Computed values

Q: What does PBE+U give for Co2AlO4 (Imma, No. 74)?
A: The magnetic moment is 0.0 μB/atom.

Task: estimate the PBE+U result for a 2D form of cobaltous chloride (uniaxial ΔL/L0 = +1% along the in-plane direction orthogonal to a shortest lattice vector).
Answer: magnetic moment 1.0 μB/atom

Q: What does DFT-PBE give for cobalt rhodium oxide (Fd-3m, No. 227) (under biaxial strain of -2.25% in the (001) plane, other dimensions fixed)?
A: The magnetic moment is 0.4 μB/atom.

Q: What does DFT-PBE give for Bi2MnFeO6 (P4/mmm) (at 16 GPa)?
A: The magnetic moment is 0.6 μB/atom.

Task: estimate the PBE+D3(BJ) result for ZrVS2Se2 (Pm, No. 6) (uniaxially strained by -1% along [001]).
Answer: magnetic moment 0.2 μB/atom

Task: estimate the DFT-PBE result for MnRuCo2Pt2Ni2 (P4/mmm) (-1.2% biaxial strain in the (001) plane).
Answer: magnetic moment 1.1 μB/atom

Q: What does DFT-PBE give for Cu2CoAl (P-3m1, No. 164) (uniaxially strained by +0.75% along [0001])?
A: The magnetic moment is 0.0 μB/atom.

Task: estimate the DFT (LDA) result for Fe2Pt3PdNi2 (Pmm2, No. 25) (uniaxially strained by -1.6% along [001]).
Answer: magnetic moment 1.1 μB/atom

In experiments on BiFeO3 (perovskite), the saturation moment per atom is 0.01 μB (in a saturating field, 5 K, weak ferromagnetism of canted antiferromagnet, epitaxial film, SQUID magnetometry).
Q: What does DFT-PBEsol give for bismuth iron oxide (R3m, No. 160)?
A: The magnetic moment is 0.6 μB/atom.

Task: estimate the DFT-r2SCAN result for Li3Cd2VO6 (C2/m, No. 12).
Answer: magnetic moment 0.0 μB/atom

Task: estimate the DFT-PBE result for VTaSe4 (P-6m2, No. 187) (spins antiparallel between neighbouring (10-10) planes).
Answer: magnetic moment 0.0 μB/atom

In the lab, unstrained Mn3Ga (D022, I4/mmm) shows a saturation moment per atom of 0.26 μB.
Q: What does DFT-PBE give for D022 Mn3Ga (I4/mmm, No. 139) (uniaxially strained by +3% along [100])?
A: The magnetic moment is 0.4 μB/atom.

Task: estimate the DFT-r2SCAN result for Mn4CoVO8 (P-1, No. 2).
Answer: magnetic moment 0.6 μB/atom

Task: estimate the DFT-PBEsol result for Na2CoFeF6 (C2/m).
Answer: magnetic moment 0.7 μB/atom

Q: What does DFT-PBEsol give for Co6RuPtC2 (P4/mmm, No. 123) (remark: doubtful)?
A: The magnetic moment is 0.7 μB/atom.

Task: estimate the rSCAN result for CuGe2Pb3O6 (P4mm).
Answer: magnetic moment 0.0 μB/atom

Task: estimate the DFT-r2SCAN result for Hg2MnF4 (Pbam).
Answer: magnetic moment 0.0 μB/atom

Q: What does DFT-PBEsol give for HfWCoSi2 (I-4m2, No. 119)?
A: The magnetic moment is 0.2 μB/atom.

Task: estimate the DFT-r2SCAN result for HfVO4 (R-3m) (on the lattice of HfSnO4).
Answer: magnetic moment 0.2 μB/atom

Task: estimate the DFT-PBEsol result for MnFePtPd5 (Pmmm) (remark: doubtful).
Answer: magnetic moment 1.1 μB/atom

Task: estimate the DFT-r2SCAN result for Mo3ReS8 (P-6m2) (+3% biaxial strain in the (0001) plane).
Answer: magnetic moment 0.1 μB/atom

Q: What does DFT (LDA) give for WVS3Te (P3m1, No. 156)?
A: The magnetic moment is 0.0 μB/atom.

Q: What does DFT-PBE give for Fe2Co3PdNi2 (Pmm2)?
A: The magnetic moment is 1.5 μB/atom.

Task: estimate the DFT-PBEsol result for Co2AgCu3 (Pm, No. 6).
Answer: magnetic moment 0.5 μB/atom